Formula & Space group & Theory & Result \\
\hline
TlSrTeI & R3m & r²SCAN shifted to the HSE06 gap+SOC & refractive index at long wavelengths 2.40; electronic permittivity 5.76; refractive index at 589 nm 2.64; birefringence at long wavelengths 0.009; birefringence at 589 nm 0.010; onset of direct absorption at 1 per μm 2.74 eV \\
InCrCl4 & C2/c & r²SCAN+U+rVV10 & net moment 0.50 μB per atom \\
Mg2Ir3PtSn4 & P-4m2 & r2SCAN & mean Bader charge (Mg) 1.59 e; mean Bader charge (Ir) -1.52 e; mean Bader charge (Pt) -0.84 e; mean Bader charge (Sn) 0.56 e \\
LaSc5Zn6 & Immm & r2SCAN & mean Bader charge (La) 1.02 e; mean Bader charge (Sc) 1.43 e; mean Bader charge (Zn) -1.36 e \\
PtRhTe3 & R-3m & r²SCAN+rVV10 & reflectance (450 nm) 59 %; reflectance (550 nm) 56 %; reflectance (633 nm) 54 %; reflectance (650 nm) 54 % \\
BiAl2Te4 & P4/nnc & r²SCAN+rVV10 & mean Bader charge (Bi) 0.62 e; mean Bader charge (Al) 1.98 e; mean Bader charge (Te) -1.15 e \\
InB4O7 & Pmn2_1 & r2SCAN & nearest neighbours (B–O) 1.41 Å; nearest neighbours (In–O) 2.22 Å \\
RbSeH·H2O & Cmc2_1 & r²SCAN+rVV10 & mean Bader basin volume (Rb) 29.6 Å³; mean Bader basin volume (O) 21.4 Å³; mean Bader basin volume (H) 3.9 Å³; mean Bader basin volume (Se) 40.2 Å³ \\
C24H28EuLiN8S4 & C2 & r²SCAN+rVV10 & other spins edge below the valence band top 0.06 eV; other spins edge above the conduction band bottom 2.40 eV \\
Yb(H2PO2)3 & C2/m & r²SCAN+rVV10 & magnetisation 0.060 T \\
CrF4 & I4_1md & HSE06 & computed least direct gap 3.29 eV \\
MgCoP2O7 & C2 & r²SCAN+U & distance to the next valence band of its spin 0.17 eV \\